[DFT-r2SCAN] V₅Tl₃O₁₄ (space group #157): net magnetic moment = 0.0 μB per atom
[r2SCAN+rVV10] WBi₇As₈S₂₄ (space group #1): density = 5.30 g/cm³, energy above competing phases = 100 meV/atom, cohesive energy = 3.36 eV/atom
[r2SCAN+rVV10] Zn4OS3 (space group P-43m), (100) surface: surface energy = 0.9 J/m²
[DFT-r2SCAN] SnZnSbP (space group #9): energy of the cheapest swap of two unlike atoms = 0.61 eV
[r2SCAN+rVV10] Th₄Ge₃Se (space group #139): bulk modulus = 97 GPa
[r2SCAN+D4] VTe2I2 (space group C2/m), (101) surface: surface energy = 0.1 J/m²
[DFT-r2SCAN] AlB2-type titanium diboride, dilute-limit W incorporation: heat of solution of W = -1.06 eV, heat of solution of W at saturation = 0.05 eV, change of volume by one atom of W = -0.2 Å³
[r2SCAN+rVV10] SnAg₂SrS₄ (space group #23): bulk modulus = 47 GPa
[TASK] Cd₂MgSe₃ (space group #36): theoretical excess of the least direct gap over the band gap in TASK = 0.00 eV
[DFT-r2SCAN] GaInMgTe₄ (space group #82): density = 4.99 g/cm³, energy above competing phases = 0 meV/atom, cohesive energy = 2.91 eV/atom
[r2SCAN+rVV10] TeSe2 (space group C2): volume = 29 Å³ per atom
[DFT-r2SCAN] Zr₂SiAs₃ (space group #31): volume = 19 Å³ per atom